DFT results

According to rev-vdW-DF2, InGeSbS (P3m1, no. 156) (on the lattice of InGeAsS) has a min. optical phonon freq. at Γ (imag. as negative) of 41.97 cm^-1. According to MACE-MPA-0 (machine-learned potential), K2Sn2PSb (P3m1, no. 156) has a GH of 12.81 GPa, a Hill-averaged Young's modulus of 32.68 GPa, a C11 of 45.93 GPa, a C12 of 15.24 GPa, a C13 of 16.17 GPa and a C33 of 33.18 GPa. At the rVV10 level, ordered Mg0.5Cd0.5At2 (I41/a, no. 88) (remark: doubtful) shows a directional harmonic mean hole mass ⟨1/mh*⟩⁻¹ of 0.478 m₀. According to PBEsol, GeO2 (Pna21, no. 33) (+1% uniaxial strain along [100]) has a calculated energy gap of 3.57 eV. As measured, unstrained GeO2 (rutile, P42/mnm) has a band gap of 4.6 eV. At the MACE-MPA-0 (machine-learned potential) level, MgLaAl2 intermetallic (P4/mmm, no. 123) shows a min. optical phonon freq. at Γ (imag. as negative) of 90.03 cm^-1. At the TPSS level, Sr2MoWO6 (strontium molybdenum tungsten oxide) (P-1, no. 2) shows a mean density of states in a window of roughly ±0.4 eV centred on EF of 0.356 states/eV per atom. According to PBEsol, HfV3C4 (hafnium vanadium carbide) (Pm-3m, no. 221) has a ν_VRH of 0.217, an aggregate compressional wave velocity VP of 8.313 km/s, a vt (polycrystal) of 4.997 km/s and a θD from elastic constants of 772.7 K. At the PBEsol level, Ba2TiOS3 (Immm, no. 71) shows a formation enthalpy of -2.18 eV atom⁻¹. According to DD-RSH-CAM, ordered Cs0.75Rb0.25Br (Cmmm, no. 65) (+1% uniaxial strain along [001]) has a calculated energy gap of 7.59 eV. According to PBEsol, InAlS3 (R3c) (-4.5% uniaxial strain along [0001], other dimensions held) has an elastic strain energy of 17.43 meV atom⁻¹ and an applied uniaxial stress (σ > 0 for tension) of -6.572 GPa. According to LDA, Ge2O3 (R-3, no. 148) has a directional harmonic mean hole mass ⟨1/mh*⟩⁻¹ of 0.709 m₀ and a max. Γ phonon freq. (computed cell) of 694.8 cm^-1. At the WC level, ZnAu2Sn intermetallic (Fm-3m, no. 225) shows a formation enthalpy of -0.05 eV atom⁻¹. At the HISS level, TaTi3Au2 intermetallic (Amm2, no. 38) shows a mean density of states in a window of roughly ±0.2 eV centred on EF of 0.614 states/eV per atom. According to PBEsol, Sr2Ag2Al intermetallic (Immm, no. 71) has an aggregate compressional wave velocity VP of 3.606 km/s, a vt (polycrystal) of 1.896 km/s and a θD from elastic constants of 212.6 K. At the HSE06 level, Pb3SnS3Se (R3m) (remark: doubtful: the cell may not be fully relaxed) shows a calculated lowest direct band-gap energy E_dir of 0.538 eV. According to r2SCAN, CaCuAl (P-62m) has a mean density of states in a window of roughly ±0.2 eV centred on EF of 0.502 states/eV per atom. According to optB88-vdW, WC-type RuB (+3.6% biaxial strain in the (11-20) plane) has a volume of 10.8 Å³ per atom. At the PBEsol+DMFT level, VWSi2C4 (P3m1) (on the lattice of NbWSi2C4) shows a maximum long-time d-shell magnetic moment in the paramagnetic phase of 0.094 μ_B, a maximum short-time (τ = 0) d-shell moment of 1.688 μ_B and a mass enhancement factor of 1.063. According to rVV10, ordered SnS0.5Te0.5 (R-3m, no. 166) (at 2 GPa) has a volume of 28.3 Å³ per atom. According to r2SCAN, Mg3Hg2O5 (Immm) has a formation enthalpy of -1.85 eV atom⁻¹. At the PBEsol level, AgIr2Sn2 intermetallic (P-3m1, no. 164) (remark: without LO-TO splitting) shows an ω_max(Γ) of 189 cm^-1. At the r2SCAN level, Ag2HgGeSe4 (I-42m, no. 121) shows a ρ of 6.280 g/cm³, a nearest-neighbor distance averaged over all atoms of 2.490 Å, a lattice parameter along the a axis of 5.924 Å, a unit-cell parameter c of 12.13 Å and an average nearest-neighbor distance at the 4-coordinate Se site of 2.591 Å. At the HSE06 level, Pb2CdS3 (Immm) shows a min. optical phonon freq. at Γ (imag. as negative) of -52.99 cm^-1. According to LDA, Co2Zn2Si (P-3m1) has a volume of 12.3 Å³ per atom. According to optB88-vdW, Sc2GaAlN4 (scandium gallium aluminum nitride) (P4/mmm, no. 123) has a volume of 10.5 Å³ per atom. According to PET-OMat-S (machine-learned potential), BaPb3-type YAl3 has an energy relative to the P63/mmc phase of 0.24 meV atom⁻¹. According to DSH, NaYAs2O7 (C2) (-2% uniaxial strain along [100]) has a calculated lowest direct band-gap energy E_dir of 8.221 eV. At the r2SCAN level, ZrTiHfN3 (Imm2) (on the lattice of ZrTiNbN3) shows a mean density of states in a window of roughly ±0.2 eV centred on EF of 0.372 states/eV per atom, a directionally averaged bare plasma frequency of 7.543 eV and a direction-averaged ρλ of 7.163 10⁻¹⁶ Ω m². According to HSE06, ordered Ba0.5Sr0.5F (R-3m, no. 166) (+3% biaxial strain in the (0001) plane) has an elastic strain energy of 10.05 meV atom⁻¹ and an average in-plane normal stress (+ tensile, − compressive) of 1.800 GPa. At the HSE06+BSE level, KAsF6 (R-3, no. 148) (-3% uniaxial strain along [0001]) shows an EB of the lowest-lying direct exciton of 3.594 eV, a lowest bright exciton energy of 5.803 eV and a BSE refractive index at 589 nm of 1.483. At the PBEsol level, Ag4Si (I-42m) shows a bulk modulus of 104 GPa. According to PET-MAD-S 1.6 (machine-learned potential), TiNb3Pd8 intermetallic (Immm, no. 71) has a volume of 15.8 Å³ per atom.